1. BN (F-43m), arsenic on the boron site (As_B): r²SCAN with HSE06 band edges (remark: an unsure finite-size correction; the host's gap may be too narrow) (2+/+) double donor level above the valence band 3.98 eV, (2+/+) double donor level below the conduction band 1.81 eV
2. bare Pt(111), reaction Ru(PhEt)(Et-chd) → Ru(Et-chd)* + PhEt* (Ru(PhEt)(Et-chd) = (1-ethyl-1,4-cyclohexadiene)(ethylbenzene)ruthenium), 1.07 nm² cell, gas at 10 Pa: transition-state theory on optB88-vdW//r²SCAN+rVV10 (remark: r2SCAN+rVV10 missed its lab check on sticking probabilities; a higher saddle may lie on the way; an upper limit; crowded by its periodic images; its electronic state is in doubt; no saddle was found; the adsorbed molecule has a nearly broken bond) log10 of net reaction events per site per second at 150 °C, disregarding competing reactions 4.2, log10 of net reaction events per site per second at 250 °C, disregarding competing reactions 4.1, log10 of net reaction events per site per second at 350 °C, disregarding competing reactions 4.1, log10 of net reaction events per site per second at 450 °C, disregarding competing reactions 4.0
3. initially bare Al(110), after adsorbing 13.3 I per nm², removal of one surface atom as AlI(g), 0.90 nm² cell: r²SCAN+rVV10 (remark: not checked against measurements; a rebuilt layer, which a real surface needn't reach; an upper bound) energy of removal at the most favourable site found, using surface ligands where any are needed 1.02 eV
4. 2H-WS2 (P63/mmc) with Cl on 6.25% of the S sites (2.3×10²¹ cm⁻³), bulk layered crystal, periodic array of neutral dopants, at the undoped r2SCAN+rVV10 lattice, no spin-orbit coupling: LAK on r²SCAN+rVV10 geometries (remark: not checked against measurements; dopant states pin the Fermi level, so the carrier count is an estimate) Cl character at the bottom of the conduction band 3.9 %, minority-minus-majority spin splitting of the conduction band minimum (CBM) 0.131 eV
5. fluorinated m-ZrO2(-111) with 18.0 F/nm², reaction Zr(OCH3)2* + 2 F* → Zr vacancy + ZrF2(OCH3)2(g) at a top Zr atom (originally bonded to already come out onto the surface, 6.4 Å from its site, and has 6 F), for a reconstructed variant of the surface, lateral cell area 1.33 nm²: ωB97M-V//r²SCAN+rVV10 (remark: not checked against measurements; includes a rearrangement of the surface; the surface has many rebuilt forms, and lower ones may exist; the surface is metastable, as it has a lower form) energy required for desorption of the etch product 3.39 eV
6. bond-breaking step that turns adsorbed SiF3 into adsorbed SiF2 plus fluorine adatom on Ni/Si-terminated NiSi(111): r²SCAN+rVV10//rev-vdW-DF2 (remark: the same calculation in rev-vdW-DF2 missed its lab check) E_TS − E_IS, with the adsorbed reactant as initial state 0.62 eV
7. the gas-phase reaction ZrF2Cl2 → ZrFCl2 + F: ωB97M-V//PBE0-D3(BJ) (remark: not checked against measurements) BDE at 298 K 635.8 kJ/mol, Gibbs free energy of reaction at 298 K and 1 bar 594 kJ/mol, Gibbs free energy of reaction at 500 K and 1 bar 566 kJ/mol, Gibbs free energy of reaction at 700 K and 1 bar 538 kJ/mol
8. gas-phase reaction TiCl(OiPr)3 → TiCl(OiPr)2 + OiPr: a collision-limit estimate on ωB97M(2)//PBE0-D3(BJ) (remark: not checked against measurements) log10 of the upper-bound first-order rate constant (s⁻¹) in the high-pressure limit at 200 °C -25.2, log10 of the upper-bound first-order rate constant (s⁻¹) in the high-pressure limit at 300 °C -17.3, log10 of the upper-bound first-order rate constant (s⁻¹) in the high-pressure limit at 400 °C -11.7
9. gas-phase dissociative electron attachment e⁻ + SnMe2(SiH3) → SnMe(SiH3) + CH3⁻: r²SCAN-D4//ωB97X-D3(BJ) (remark: not checked against measurements) thermochemical threshold at 0 K 1.89 eV
10. β-Ga2O3, tin on the gallium site (Sn_Ga), octahedrally coordinated Ga site, q = +1, defect density 1e20 cm⁻³, without phonon-carrier scattering, orientation-averaged: PBEsol (partly with r²SCAN force constants) + T-matrix and Boltzmann transport (remark: the same calculation in r2SCAN missed its lab check on dopants that give free carriers; the defect's scattering is probably a little low) lattice contribution to the thermal conductivity at 200 K 25.8 W/mK, lattice contribution to the thermal conductivity at 400 K 11.6 W/mK, lattice contribution to the thermal conductivity at 600 K 7.61 W/mK
11. amorphous SiO2 with 4.1 OH per nm², MoF6 adsorbed on a full inhibitor layer of trimethoxy(propyl)silane (bound by Si(nPr)(OMe)3 + H* → SiC5H13O2* + CH4O; 2.8 per nm²), 1.45 nm² cell: HSE06-D3(BJ)//r²SCAN+rVV10 (remark: not checked against measurements; one patch of a glass that a learned potential made; the slab has a lower form) ΔE_ads for the molecularly adsorbed state (negative = stable) -0.28 eV
12. interstitial H near the interface of pseudomorphic Si0.5Ge0.5 on Si(001), 1.4 Å into the Si from interface 1, bonded to 2 Si at charge +1, bonded to 1 Si at charge -1: HSE (remark: one site in one model; a metastable level; this method missed its lab check) position of the vertical 0 → +1 level above the top of the valence band of Si0.5Ge0.5 0.41 eV, Franck-Condon shift in the final state of the 0 → +1 charge transition 0.05 eV, ΔQ between the relaxed geometries of charge states +1 and 0 0.9 amu^½ Å
13. the reaction CCCCC* → CCC* + C2* on Mo(110): rev-vdW-DF2 length of the breaking C-C bond at the TS 1.95 Å, magnitude of the TS imaginary frequency with the slab atoms held fixed 311 cm^-1, q_Bader(ads) at the TS -2.92 e, ZPE difference between transition state and initial state -0.06 eV
14. cubic Y2O3 (Ia-3), interstitial Al: r²SCAN with HSE06 band edges (remark: a lower state may be missing; a further charge may be stable) maximum stable charge state, q_max 3 e, lowest thermodynamically stable charge state 2 e
15. F on O's site in amorphous In-Ga-Zn oxide (In:Ga:Zn = 2:1:3), at an O site originally bonded to In at 2.05 Å, Zn at 2.16 Å, In at 2.28 Å, In at 2.29 Å: HSE06 (relaxed in HSE06) (remark: a learned potential made the glass; not checked against measurements; one site in one model; the ion has left its site, so it's more like an interstitial near a neutral vacancy) (+/−) transition level below the conduction band -1.28 eV
16. magnesium-doped Hf0.5Zr0.5O2 in the polar Pca2_1 phase, Mg on 3.12% of cation sites with compensating V_O on 1.56% of O sites, (001)-oriented film at -1% epitaxial strain, biaxial, one Zr16Hf15MgO63 special quasirandom structure, uniform switching through the Pbcm phase, oxygen ions passing through the cation planes: r²SCAN (remark: the same calculation in r2SCAN+rVV10 missed its lab check; real films switch at far lower fields) intrinsic coercive field for forward switching, from the steepest slope of the energy path 17.0 MV/cm, homogeneous-switching coercive field from the path's steepest slope, backward 17.0 MV/cm
17. C (Fd-3m), interstitial zinc (Zn_i), neutral, defect concentration 1 × 10²⁰ cm⁻³: HSE06 (partly with r²SCAN force constants) + T-matrix and Boltzmann transport (remark: the same calculation in r2SCAN missed its lab check; from a small supercell, whose images affect the defect strongly) defect contribution to the mean phonon scattering rate at 4 THz 3.1 ns⁻¹, defect contribution to the mean phonon scattering rate at 6 THz 79 ns⁻¹, defect contribution to the mean phonon scattering rate at 8 THz 530 ns⁻¹, defect contribution to the mean phonon scattering rate at 12 THz 200 ns⁻¹, defect contribution to the mean phonon scattering rate at 16 THz 200 ns⁻¹, defect contribution to the mean phonon scattering rate at 24 THz 160 ns⁻¹
18. VSi2 (P6222), antisite vanadium on the silicon sublattice: PBEsol + dilute-defect thermodynamics (remark: not checked against measurements) E_f^eff (300 °C, stoichiometric) 2.09 eV, apparent activation energy of defect formation at 300 °C for a 0.2 at.% Si excess 5.25 eV, apparent activation energy of defect formation at 300 °C for a 0.2 at.% V excess 0.00 eV
19. aqueous cleavage of the Si-F bond of Si(OSiH3)3-F (a cluster model of fluorinated SiO2) by H3PO4, 3 extra explicit H2O, [etchant] = 1 M, associative pathway: PBE0-D3(BJ)/SMD//B3LYP-D4 (remark: this method missed its lab check) reactant-complex free energy at 25 °C, referenced to the free reactants 29.2 kJ/mol, ΔG of the adduct intermediate with respect to the separate reactants at 25 °C 46.8 kJ/mol, Gibbs free energy of TS2 (Si–F bond cleavage with H transfer) relative to the separated reactants at 25 °C 71.3 kJ/mol, G(product complex) − G(separated reactants) at 25 °C 32.3 kJ/mol
20. H-covered Si(001)-2×1, with one As atom in the nearest like top site that isn't bonded to the site, reaction H* + H* → H2(g) (recombinative desorption) at neighbouring atoms of two dimers in one row (Si-H and Si-H), no H on As, 2.36 nm² cell: rev-vdW-DF2//r²SCAN+rVV10 (remark: r2SCAN+rVV10 missed its lab check on barriers) barrier height 2.09 eV, reverse barrier from the adsorbed products -0.07 eV, overall kinetic barrier for reaction and desorption (largest cumulative climb between any state and a later one) 2.24 eV
21. a-Si3N4 slab terminated by NH2 (4.3 nm⁻²) and NH (4.3 nm⁻²), reaction Mo(CO)6 → Mo(CO)5* + CO at a full inhibitor layer of HCOOH (bound by HCOOH + NH2* → CHO2* + NH3; 4.3 per nm²), surface cell area 1.16 nm²: ωB97M-V//r²SCAN+rVV10 (remark: not checked against measurements; an unconfirmed saddle; its edge-sharing tetrahedra may be unusually reactive; one patch of a glass that a learned potential made; the slab has a lower form) transition-state energy referenced to the reactants at infinite separation 0.73 eV, activation energy from the adsorbed state 1.35 eV, change in transition-state energy due to the inhibitor (inhibited − uninhibited, most favorable site on each) 0.16 eV
22. P on S's site beside a vacancy of S across the layer in free-standing monolayer 2H-WS2: rev-vdW-DF2 (remark: a lower bound, as the guest's own compounds aren't counted; not checked against measurements) zero-charge formation energy under tungsten-rich conditions, with phosphorus from black phosphorus 2.47 eV, zero-charge formation energy under sulfur-rich conditions, with phosphorus from black phosphorus 4.96 eV
23. clean Ir(111), S atom (bonded to H and C, and to Ir of the surface) of intact adsorbed BuSH, θ = 0.98 nm⁻²: r²SCAN ΔSCF on r²SCAN+rVV10 geometries (remark: not checked against measurements) core-level S 2p3/2 binding-energy shift (relative to S bonded to H and C in gaseous BuSH, after adding the adsorbate-free surface's work function) 0.11 eV, initial-state part of the S 2p3/2 shift (relative to S bonded to H and C in gaseous BuSH, after adding the adsorbate-free surface's work function) 3.08 eV, final-state (screening) part of the S 2p3/2 shift (relative to S bonded to H and C in gaseous BuSH, after adding the adsorbate-free surface's work function) -2.97 eV
24. amorphous TiSi with one added Cu atom, atom relaxed after insertion at the largest voids, unweighted mean over sites: RPBE on r²SCAN geometries (remark: the same calculation in r2SCAN missed its lab check; a learned potential made the glass; other atoms move most in some hops; single hops understate the barrier to diffusion) E_m of the easiest single hop 1.27 eV, E_sol at the saddle point of the easiest hop, referenced to bulk Cu 1.31 eV